harmonic transition-state theory on rev-vdW-DF2 predicts that the reaction Cu(hfac)(cod)* + H* → Cu(cod)* + Hhfac* on Cu(111) (Hhfac: hexafluoroacetylacetone (enol), cod: 1,5-cyclooctadiene, hfac: hexafluoroacetylacetonate) (remark: this method missed its lab check on barriers; a lower minimum than the products' lies just after the saddle; DFT didn't follow the whole path) has a log10 of the reverse rate constant in s⁻¹ at 300 °C, per site at unit coverages of 9.3. harmonic transition-state theory on optB88-vdW//rev-vdW-DF2 predicts that the reaction of adsorbed N$_2$H$_4$ with adsorbed Cl to give adsorbed NH$_2$NH and adsorbed HCl on Rh(111) pre-covered with 4.0 Cl atoms per nm² (1.01 nm² cell) (remark: the same calculation in rev-vdW-DF2 missed its lab check on clean surfaces' barriers; an adsorbed state may be short-lived) has a log10 of the reverse rate constant in s⁻¹ at 300 °C, per site at unit coverages of 11.1. harmonic transition-state theory on RPBE//rev-vdW-DF2 predicts that the reaction O2* → 2 O* on Al-terminated Al3Ta(110) (remark: it probably has a faster way to split; no saddle, as the path falls straight to the products; a reactant or product has no intact minimum) has a log10 of the reverse rate constant in s⁻¹ at 300 °C, per site at unit coverages of -27.3. harmonic transition-state theory on optB88-vdW//rev-vdW-DF2 gives the surface reaction TiCpCl3(ads) + AlH(CH$_3$)$_2$(ads) → TiCpCl2(ads) + AlH(CH$_3$)$_2$Cl(ads) on Al-terminated γ-TiAl(110) (remark: the same calculation in rev-vdW-DF2 missed its lab check on barriers; a bond is so stretched that an adsorbate may be little more than its pieces; DFT didn't follow the whole path) a log10 of the reverse rate constant in s⁻¹ at 300 °C, per site at unit coverages of 2.4. harmonic transition-state theory on rev-vdW-DF2 gives the reaction SiH3SiHSiH3* → SiH3SiH* + SiH3* on Mo/Si-terminated tetragonal MoSi2(110) (remark: this method missed its lab check on barriers) a log10 of the reverse rate constant in s⁻¹ at 300 °C, per site at unit coverages of 9.6. harmonic transition-state theory on rev-vdW-DF2 gives the reaction AlH(Me-amd)* → Al(Me-amd)* + H* on Al/Co-terminated CoAl(110) (Me-amd: N,N'-dimethylacetamidinate) (remark: this method missed its lab check on barriers) a log10 of the reverse rate constant in s⁻¹ at 300 °C, per site at unit coverages of 12.2. harmonic transition-state theory on RPBE//rev-vdW-DF2 gives the bond scission of adsorbed CH$_2$NH$_2$ that gives CH$_2$* and NH$_2$* on the Si-terminated (10$\bar{1}$2) surface of TaSi$_2$ (remark: the surface itself rearranges) a log10 of the reverse rate constant in s⁻¹ at 300 °C, per site at unit coverages of -2.5. harmonic transition-state theory on rev-vdW-DF2 predicts that the reaction HCl* → Cl* + H* on N-terminated ε-TaN(10-11) (remark: this method missed its lab check on barriers; no saddle, as the path falls straight to the products; a reactant or product has no intact minimum) has a log10 of the reverse rate constant in s⁻¹ at 300 °C, per site at unit coverages of -9.0. harmonic transition-state theory on r2SCAN+rVV10//rev-vdW-DF2 gives SiN* → N* + Si* on the Si-terminated C54-TiSi$_2$(111) surface (remark: the same calculation in rev-vdW-DF2 missed its lab check on barriers; the surface itself rearranges) a log10 of the reverse rate constant in s⁻¹ at 300 °C, per site at unit coverages of 6.8. harmonic transition-state theory on optB88-vdW//rev-vdW-DF2 gives SiCl$_3$N(C(CH$_3$)(NCH(CH$_3$)$_2$))(CH(CH$_3$)$_2$)* → SiCl$_2$N(C(CH$_3$)(NCH(CH$_3$)$_2$))(CH(CH$_3$)$_2$)* + Cl* on Si-terminated NiSi$_2$(111) (remark: the same calculation in rev-vdW-DF2 missed its lab check on barriers; the saddle is mainly another motion than the bond's breaking) a log10 of the reverse rate constant in s⁻¹ at 300 °C, per site at unit coverages of -4.0 and a log10 of the fraction of gas-phase collisions with the surface that lead to reaction at 300 °C of -8.1. harmonic transition-state theory on r2SCAN+rVV10//rev-vdW-DF2 predicts that the reaction Zn(C2H5)* + IrCl3* → Zn(C2H5)Cl* + IrCl2* on Ir(111) (remark: the same calculation in rev-vdW-DF2 missed its lab check on barriers; a bond is so stretched that an adsorbate may be little more than its pieces) has a log10 of the reverse rate constant in s⁻¹ at 300 °C, per site at unit coverages of 4.7. harmonic transition-state theory on RPBE//rev-vdW-DF2 predicts that splitting of SiH$_3$OC(CH$_3$)(CHC(CH$_3$)(O))* on Ru(10$\bar{1}$5) into co-product adsorbates acetylacetonate (acac*) and SiH$_3$* (acac: acetylacetonate) (remark: it probably has a faster way to split; only an estimate, as no saddle converged; a reactant or product has no intact minimum) has a log10 of the reverse rate constant in s⁻¹ at 300 °C, per site at unit coverages of -13.9. harmonic transition-state theory on optB88-vdW//rev-vdW-DF2 gives the reaction CoCp(CO)2* → Co(cyclo[CCHCHCHCH])(CO)2* + H* on Si-terminated CoSi2(111) precovered with 1.3 Co(Cp) per nm² (1.49 nm² cell) (remark: the same calculation in rev-vdW-DF2 missed its lab check on clean surfaces' barriers) a log10 of the reverse rate constant in s⁻¹ at 300 °C, per site at unit coverages of 5.3 and a log10 of the reactive sticking coefficient at 300 °C, neglecting site blocking by the layer of -1.4. harmonic transition-state theory on r2SCAN+rVV10//rev-vdW-DF2 predicts that the reaction Mo(NH)F* → Mo(NH)* + F* on Mo/N-terminated β-Mo2N(001) (remark: the same calculation in rev-vdW-DF2 missed its lab check on barriers; the program warned about an electronic state) has a log10 of the reverse rate constant in s⁻¹ at 300 °C, per site at unit coverages of 10.8. harmonic transition-state theory on r2SCAN+rVV10//rev-vdW-DF2 gives the reaction HCHO* → CH2* + O* on Si-terminated PtSi(011) (axes b < a < c) (remark: the same calculation in rev-vdW-DF2 missed its lab check on barriers; the surface itself rearranges) a log10 of the reverse rate constant in s⁻¹ at 300 °C, per site at unit coverages of 5.6. harmonic transition-state theory on r2SCAN+rVV10//rev-vdW-DF2 predicts that the reaction Ti(N(CH3)2)2(Cp)* → Ti(N(CH3)2)(Cp)* + N(CH3)2* on Al-terminated Al3Ti(110) (remark: the same calculation in rev-vdW-DF2 missed its lab check on barriers) has a log10 of the reverse rate constant in s⁻¹ at 300 °C, per site at unit coverages of 4.2. harmonic transition-state theory on optB88-vdW//rev-vdW-DF2 gives AlClI$_2$* → AlI$_2$* + Cl* on Al/Ni-terminated NiAl(110) (remark: the same calculation in rev-vdW-DF2 missed its lab check on barriers) a log10 of the reverse rate constant in s⁻¹ at 300 °C, per site at unit coverages of 11.9 and a log10 of the fraction of gas-phase collisions with the surface that lead to reaction at 300 °C of 0.0. harmonic transition-state theory on rev-vdW-DF2 predicts that *RuCl4 + *AlCl3 → *AlCl4 + *RuCl3 on Al-terminated RuAl(100) (remark: this method missed its lab check on barriers; a bond is so stretched that an adsorbate may be little more than its pieces; close to its periodic image, so may depend on the cell's size) has a log10 of the reverse rate constant in s⁻¹ at 300 °C, per site at unit coverages of 0.0. harmonic transition-state theory on rev-vdW-DF2 predicts that the dissociation of adsorbed AlHF$_2$ into adsorbed AlF$_2$ and H on Mo(110) (remark: this method missed its lab check on barriers) has a log10 of the reverse rate constant in s⁻¹ at 300 °C, per site at unit coverages of 12.9 and a log10 of the fraction of gas-phase collisions with the surface that lead to reaction at 300 °C of 0.0. harmonic transition-state theory on RPBE//rev-vdW-DF2 predicts that breakup of surface-bound N$_2$ into 2 adsorbed N on NbSi$_2$(10$\bar{1}$2) terminated by Si (remark: the surface itself rearranges) has a log10 of the reverse rate constant in s⁻¹ at 300 °C, per site at unit coverages of -8.7. harmonic transition-state theory on rev-vdW-DF2 predicts that the reaction Cu(acac)2* + H* → Cu(acac)* + Hacac* on Al-terminated θ-CuAl2(001) (Hacac: acetylacetone (enol), acac: acetylacetonate) (remark: this method missed its lab check on barriers; the surface itself rearranges; the barrier may be far too high, as the path may not begin at the reactant's lowest pose) has a log10 of the reverse rate constant in s⁻¹ at 300 °C, per site at unit coverages of -8.0. harmonic transition-state theory on rev-vdW-DF2 gives the reaction Ir(C2H4)2(Cp)* + H* → Ir(C2H4)2* + CpH* on Si-terminated IrSi(011) (axes b < a < c) (remark: this method missed its lab check on barriers; the path may rise further; only an estimate, as no saddle converged) a log10 of the reverse rate constant in s⁻¹ at 300 °C, per site at unit coverages of -15.2. harmonic transition-state theory on r2SCAN+rVV10//rev-vdW-DF2 predicts that the reaction SiH3SiH2* → SiH3* + SiH2* on Sc/Si-terminated ScSi(010) (axes c < a < b) (remark: the same calculation in rev-vdW-DF2 missed its lab check on barriers; the program warned about an electronic state) has a log10 of the reverse rate constant in s⁻¹ at 300 °C, per site at unit coverages of 5.3. harmonic transition-state theory on rev-vdW-DF2 gives the reaction Si3H8* → SiH3SiH2SiH2* + H* on Ni/Si-terminated NiSi(010) (axes b < a < c) (remark: this method missed its lab check on barriers; the barrier may be too low, as DFT didn't follow the whole path) a log10 of the reverse rate constant in s⁻¹ at 300 °C, per site at unit coverages of 7.3 and a log10 of the fraction of gas-phase collisions with the surface that lead to reaction at 300 °C of 0.0. harmonic transition-state theory on r2SCAN+rVV10//rev-vdW-DF2 gives MoOCl$_4$(a) + H(a) → MoOCl$_3$(a) + HCl(a) on Mo$_5$Si$_3$(110) (Si-terminated) (remark: the same calculation in rev-vdW-DF2 missed its lab check on barriers; a bond is so stretched that an adsorbate may be little more than its pieces) a log10 of the reverse rate constant in s⁻¹ at 300 °C, per site at unit coverages of 0.0. harmonic transition-state theory on rev-vdW-DF2 predicts that the reaction W(CO)6* + O* → W(CO)5* + CO2* on W(110) (remark: this method missed its lab check on barriers; DFT didn't follow the whole path) has a log10 of the reverse rate constant in s⁻¹ at 300 °C, per site at unit coverages of -23.5. harmonic transition-state theory on rev-vdW-DF2 predicts that decomposition of surface-bound W(CH$_3$NCH$_2$) to W* and CH$_3$NCH$_2$* on Si-terminated tetragonal WSi$_2$ (112) (remark: this method missed its lab check on barriers; the surface itself rearranges; an earlier saddle may be higher) has a log10 of the reverse rate constant in s⁻¹ at 300 °C, per site at unit coverages of 9.4. harmonic transition-state theory on RPBE//rev-vdW-DF2 predicts that the reaction Al(CH3)Cl2* → Al(CH3)Cl* + Cl* on Al/Rh-terminated RhAl(110) (remark: no saddle was found on the path) has a log10 of the reverse rate constant in s⁻¹ at 300 °C, per site at unit coverages of 12.2 and a log10 of the fraction of gas-phase collisions with the surface that lead to reaction at 300 °C of 0.0.